First-principles data

HSE06 gives the lanthanum iron platinum oxide La2FePtO6 (C2/m) a computed VBM–CBM gap of 1.05 eV. HSE06+D3 gives the sodium magnesium indium chloride NaMg2InCl6 (P2_1/m) a computed smallest direct gap of 4.38 eV, a density of 2.98 g cm⁻³ and an E_hull (compound itself excluded from the hull) of 40 meV/atom. Experiment gives Th2SbN2 (I4/mmm) a density of 9.17 g/cm³ (U2N2Sb type, X-ray density). r2SCAN+rVV10 gives Th2SbN2 (I4/mmm) a density of 9.07 g cm⁻³, an E_hull (compound itself excluded from the hull) of -28 meV/atom, a cohesive energy Ec of 6.79 eV per atom and a N(EF) of 0.18 per eV per atom. r2SCAN predicts that Y3RhCu (R3) has a mean atomic volume of 23.6 Å³ per atom.